DFT results

H-covered Si(001)-2×1, strained by −3.0% in its plane, neutral Te atom on Si's site, 2.22 nm² cell by rev-vdW-DF2//r²SCAN+rVV10 (remark: r2SCAN+rVV10 missed its lab check) -> ΔE_seg (L9 → L1, surface layer), <0 favourable -0.75 eV, segregation energy from the ninth to the second atomic layer, negative if favourable -0.24 eV, ΔE_seg (L9 → L3, trough site between dimer rows), <0 favourable 0.11 eV, ΔE_seg (L9 → L4, trough site between dimer rows), <0 favourable -0.03 eV, energy change on moving the atom from the ninth to the fourth layer, beneath a dimer row 0.21 eV, segregation energy from the ninth to the sixth atomic layer, negative if favourable 0.02 eV